monoclinic Pb2CdNpO6 in P21/c
functional: r2SCAN+U
total magnetic moment per atom: 0.0 μB/atom